Simulation summary

YN, slab model of the (001) surface, thickness: approx. 7 Å
functional: HSE03
IP: 3.62 eV